compound  space group  system  theory  remark  result
clean monoclinic ZrO2(-111) surface  -  P atom (in Cl2P; bonded to 2 Cl, and to O of the surface) of reacted PCl3 (split into Cl2P (on O and Zr) and Cl (on Zr)), surface coverage 0.75 nm⁻²  HSE06 ΔSCF on r²SCAN+rVV10 geometries  its lab check passed, but had no case like this; other products may be lower  BE(P 2p3/2) relative to E_vac of the surface prior to adsorption (single-line experimental calibration) 138.67 eV
HfSi2  Cmcm, #63  off-center N on Si's site, Si 4c site with nearest-neighbor Si at 2.58 Å  PBEsol  not checked against measurements; only metastable, as the same atoms are lower as a pair  defect formation energy relative to the lowest-energy N site at the Hf-rich limit where a native defect becomes spontaneous 1.13 eV; defect formation energy relative to the lowest-energy N site at the Si-rich limit where a native defect becomes spontaneous 2.84 eV; formation energy above that of the most favorable N site, for chemical potentials at the middle of their allowed range 1.13 eV
β-Ga2O3  -  defect pair of an oxygen interstitial and germanium replacing gallium, charge +1, at a 6-fold site of Ga and a 3-fold site of O, C1 symmetry, local vibrational mode: the only one, mainly a stretch of O-O  r2SCAN  its lab check passed, but had no case like this  ω_harm 1042 cm^-1; harmonic wavenumber after ¹⁶O → ¹⁸O isotopic substitution of the defect's oxygen 1011 cm^-1; harmonic vibrational frequency with one ¹⁶O atom 1.43 Å from the defect's O replaced by ¹⁸O 1016 cm^-1
reaction SiCl4* → SiCl3* + Cl* on Ni-terminated δ-Ni2Si(100) (axes b < a < c) precovered with 3.8 SiCl per nm²  -  slab area 1.05 × 10⁻¹⁴ cm² per cell  harmonic transition-state theory on RPBE//rev-vdW-DF2  the saddle is mainly another motion than the bond's breaking  log₁₀(k_−1/s⁻¹), reverse step, per site with θ = 1 for each reacting adsorbate, T = 300 °C -0.4
HfSiO4  I4_1/amd, #141  manganese replacing hafnium, charge 0, spin 3/2, about C2v symmetry, nucleus: Mn with 6 O at 1.91 to 2.11 Å, part of the defect and with the most spin  DD-PBE0 on HSE06 geometries  transition-metal guests' couplings missed their lab check; the orbital term is left out, and may be large  ⁵⁵Mn isotropic hyperfine coupling constant -143 MHz; axial hyperfine constant b(⁵⁵Mn) (A∥ = A_iso + 2b) 5.80 MHz
the gas-phase abstraction SiCl4 + GeH3 → SiCl3 + GeH3Cl  -  -  CCSD(T)//ωB97X-D3(BJ)  -  molar reaction enthalpy Δ_rH at T = 298 K 50.3 kJ mol⁻¹
H/Ge(100)-(2×1) (1 ML, one H per dimer atom)  -  surface Ge atom (bonded to H and 2 Ge, and to O of the adsorbate; level with the adsorbate-free surface's top heavy atom) beside reacted RuO4 (split into GeHO3Ru (with GeH from the slab, on Ge) and O (on Ge)), surface coverage 0.78 nm⁻²  PBEsol ΔSCF on r²SCAN+rVV10 geometries  its lab check passed, but had no case like this; a 3p hole stands in for the 3d one; other products may be lower  BE(Ge 3d5/2) relative to E_vac of the surface prior to adsorption (single-line experimental calibration) 34.16 eV; E_B(Ge 3d5/2) − E_B(substrate Ge 3d5/2) 0.45 eV
AlN in the flat-layer P6_3/mmc-type hexagonal structure (planarity imposed), with Be on 8.33% and Si on 8.33% of cation sites  -  no applied stress, one SQS realization with cell contents Al40Be4Si4N48  r²SCAN+rVV10  -  cell volume per cation 18.89 Å³; lattice constant ratio (c/a) 1.286
zinc blende BAs  -  potassium interstitial defect, lowest-energy structure on the migration pathway  r2SCAN  not checked against measurements  Ω_rel for q = +1 with E_F at the valence-band maximum 31.8 Å³; Ω_rel for q = +1 with E_F at the conduction-band minimum 30.7 Å³
chlorinated (-111) facet of m-HfO2 carrying 9.2 Cl per square nanometre  -  reaction Hf* + 4 Cl* + 2 iPrOH(g) → Hf vacancy + HfCl2(OiPr)2(g) + 2 HCl(g) at a top Hf atom (originally bonded to 4 O and 3 Cl), periodic surface cell, 1.31 nm² in area  HSE06-D3(BJ)//r²SCAN+rVV10  r2SCAN+rVV10 missed its lab check on which materials etch; includes the strain of a crowded layer; may include a rearrangement of the surface  overall energy of reaction per atom etched 2.07 eV
clean AlN(10-10)  -  band of the rock of CH3 bonded to N (mixed with the antisymmetric N-C stretch of CH3 bonded to N; the lower in wavenumber of 2 such; 12 modes per cell) at the reacting site after the step Hf(NMe2)4 → Hf(NMe2)3* + NMe2*, computational cell 0.9 nm² in area  r²SCAN+rVV10  the product may have lower forms  lower end of the band's harmonic frequency range 1078 cm^-1; harmonic wavenumber of the highest mode in the band 1171 cm^-1
aqueous conversion of [Ce(C6H6O7)(H2O)6]⁺ (capped square antiprismatic, doublet, ligand bound by 1 alcohol OH and 2 carboxyl O, protonated at carboxyl O and coordinated alcohol O) to [Ce(C6H6O7)(H2O)5]⁺ (square antiprismatic, doublet, ligand bound by 1 alcohol OH and 2 carboxyl O, protonated at carboxyl O and coordinated alcohol O)  -  balanced by liquid water; ligand, in any protonation state: citrate  PBE0-D3(BJ)/SMD//B3LYP-D4 with no outer waters  not checked against measurements  ΔG°(25 °C) 5.1 kJ mol⁻¹